With HSE06, we obtain for Re substituting for Ta in β-Li3TaO4 (space group C2/c) (1 in 4) an a-axis length of 8.436 Å, a b of 8.442 Å, a cell parameter along the c axis of 9.311 Å, an average distance from the impurity site to the 6 nearest atoms of 1.975 Å and a ΔV_atom/V_atom of -0.765 %.
With r2SCAN, we obtain for a (100)-oriented surface of tetragonal Pd6CuAs (space group I4/mmm) (6.1 Å slab) a mean distance to the closest neighbouring atom of 2.574 Å, a height difference between the highest and lowest nuclei in the film of 4.509 Å and a minimum interatomic distance of 2.449 Å.
Calculations on Nb substituting for In in φ-AgIn2 (space group I4/mcm) (1 in 16) with r2SCAN yield a density of electronic states g(E) within roughly 0.4 eV on either side of the Fermi level of 0.449 states/eV per atom.
With rVV10, we obtain for a two-dimensional crystal of monoclinic NiS2 (space group P2_1/c) (1 monolayer) (remark: doubtful) a directionally averaged hole effective mass (harmonic mean) of 2.342 m_e.
Calculations on the (101) surface of CaNi2Cu4 (space group I4/mmm) (3.8 Å film) with vdW-DF-cx (remark: doubtful: it includes the strain energy of another functional's geometry) yield a surface formation energy of 2.1 J/m2.
With Stillinger-Weber (force field), we obtain for orthorhombic HgZn4S4Se (space group Imm2) a K_0 of 79 GPa.
With AM05, we obtain for a neutral N interstitial in monoclinic Sc3In2Al3N8 (space group P2/m) (supercell of 32 atoms) (remark: doubtful: the moment doesn't fit the electron count, so bands are partly filled on this k-mesh) a total magnetization of the cell of 0.695 μB and a largest local magnetic moment (spin contribution) of 0.157 μB.
Calculations on monoclinic Ba4Zn2Bi3Sb (space group Cm) with PET-OMat-S (machine-learned potential) yield a K_0 of 28 GPa.
Calculations on the (010) surface of In2Al2PSb3 (space group Cm) (10.9 Å film) with HSE06 yield a surface formation energy of 0.5 J/m2.
With WC, we obtain for a (10-10)-oriented surface of hexagonal KSrBi (space group P6_3/mmc) (15.3 Å slab) a surface formation energy of 0.9 J/m2.
Calculations on trigonal FeCo3Pd2 (space group P3m1) with PET-OMat-S (machine-learned potential) yield an E_form of 0.1 eV atom⁻¹.
Calculations on a neutral In-on-Au antisite defect in hexagonal Pd2Au3AgIn3 (space group P-62m) (supercell of 27 atoms) with vdW-DF-C09 yield a density of electronic states g(E) within roughly 0.4 eV on either side of the Fermi level of 0.338 states/eV per atom.
With BEEF-vdW, we obtain for a neutral Ga-on-In antisite (next to 1 As and 3 N) in InGaNAs (space group Cm) (32-atom cell) a density of electronic states g(E) within roughly 0.4 eV on either side of the Fermi level of 0.136 states/eV per atom.
Calculations on Ge incorporated on the Ga sublattice in tetragonal KGaPo2 (space group I4/mcm) (1 in every 8 substituted) with PBEsol yield a calculated energy gap between occupied and unoccupied states of 0.000 eV.
Calculations on a (001)-oriented surface of tetragonal NbMo2 (space group I4/mmm) (4.8 Å slab) with HSE06 (remark: doubtful: it includes the strain energy of another functional's geometry) yield a surface formation energy of 4.1 J/m2.
Calculations on a neutral vanadium-site vacancy in cubic VCo7 (space group Fm-3m) (supercell of 32 atoms) with r2SCAN (remark: doubtful) yield a mean radial displacement of the defect's first coordination shell (positive outward) of -0.041 Å and a greatest distance moved by any host atom of 0.041 Å.